Crystal	System	Functional	Remark	Effective phonon energy ħΩ in charge state +2, along the +2/+1 configuration coordinate [meV]	Franck–Condon relaxation energy in charge state +1 after a vertical transition from charge state +2 [eV]	Huang–Rhys S of the final charge state +1 after a vertical transition at the geometry of charge state +2	Effective phonon energy ħΩ in charge state +1, along the +2/+1 configuration coordinate [meV]	0 K emission peak width (FWHM) for capture of a CBM electron by the +2 charge state [eV]
monoclinic zirconia	vanadium on the Zr site, M_tot = 1 μ_B at q = +2, M_tot = 0 μ_B at q = +1	DD-r²SCAN	the same atoms are lower as another defect; such values missed their lab check	34	1.32	31	38	0.59